When C12H30I4N2 in C2/m is calculated with WC (remark: doubtful: it relaxed to a cell whose proportions differ from the given one's by over 8%), the CBM effective mass is 2.32 m₀.
We ran DFT (r2SCAN) on Ta5W3 in P4/mmm (-2.4% uniaxial strain parallel to [001]) and found that its mean atomic volume is 17.1 Å^3/atom.